First-principles data

Compound, System, Functional, Remark, Initial-state contribution to the Zn 1s binding energy shift from the average over Zn atoms in the defect-free film [eV], "Initial-state contribution to the Zn 1s binding energy shift, referenced to the same atom with no defect present [eV]"
amorphous InGaZnO4, "Zn atom (bonded to 4 O; 2.37 Å from the defect) at an O vacancy holding two H (charge +2; as one H on metal and a hydroxyl; the missing O was bonded to 1 In, 1 Ga and 1 Zn; nearest metals Ga at 1.8 Å, In at 2.4 Å, Zn at 2.5 Å, Zn at 3.0 Å and Ga at 3.6 Å)", r²SCAN, "not checked against measurements; a learned potential made the glass; without the cell's charged background, about 0.2 eV higher per unit of positive charge; with the core hole its sign may differ", 0.71, 0.92